Computed values

gaseous MoO(acac)⁻, singlet, anion of: (acetylacetonato)oxomolybdenum | PBE0-D3(BJ)//ωB97X-D3(BJ) (remark: the triplet is spin-contaminated, so the true gap may differ much) | electronic energy of the triplet relative to the singlet -0.01 eV
Ru(0001) (clean surface), O atom (bonded to C, and to 2 Ru of the surface) of intact adsorbed MeCHO, at a coverage of 0.99/nm² | RPBE ΔSCF on r2SCAN+rVV10 geometries (remark: at best metastable, as a reacted form is lower) | core-level O 1s binding energy (from the Fermi level, calibrated to one measured line) 530.97 eV